We ran GGA-PBEsol on berlinite (AlPO4) (-3% uniaxial strain along [11-20]) and found that its strain-induced change in total energy is 2.382 meV/atom and its uniaxial stress (+ tensile, − compressive) is -1.586 GPa.

We ran PET-OMat-S (machine-learned potential) on Ga2Ca (space group P63/mmc) (-1% biaxial strain in the (0001) plane) and found that its strain-induced change in total energy is 1.608 meV/atom and its half-trace of the in-plane stress tensor (compression negative) is -1.207 GPa.

When Sn2Ni2CuAu3 (space group Amm2) (-2.4% uniaxial strain along [100]) is calculated with PET-OMat-S (machine-learned potential), the strain-induced change in total energy is 2.301 meV/atom and the uniaxial stress (+ tensile, − compressive) is -1.757 GPa.

When Pt2GeSi (space group P21/m) (+3% biaxial strain in the (010) plane, other dimensions held) is calculated with SevenNet-0 (machine-learned potential), the strain-induced change in total energy is 25.40 meV/atom and the half-trace of the in-plane stress tensor (compression negative) is 7.899 GPa.

We ran PET-OMat-S+D3(BJ) (machine-learned potential) on tetragonal TiPbO3 (+0.75% uniaxial strain along [110]) (remark: doubtful: it relaxed to a cell whose proportions differ from the given one's by over 8%) and found that its strain-induced change in total energy is 0.211 meV/atom and its uniaxial stress (+ tensile, − compressive) is 0.901 GPa.

We ran r²SCAN on SnZnLi2S4 (space group I-42m) (+1.5% uniaxial strain along [100]) and found that its strain-induced change in total energy is 0.435 meV/atom and its uniaxial stress (+ tensile, − compressive) is 0.469 GPa.

We ran PET-OMat-S (machine-learned potential) on NbCrO4 (space group I-4m2) (+3% biaxial strain in the (001) plane) and found that its strain-induced change in total energy is 22.99 meV/atom and its half-trace of the in-plane stress tensor (compression negative) is 9.543 GPa.

We ran SevenNet-0 (machine-learned potential) on Ba3Ti2SnO9 (space group Cmmm) (+1.12% shear strain between [010] and [100]) and found that its strain-induced change in total energy is 0.459 meV/atom and its shear stress is 0.963 GPa.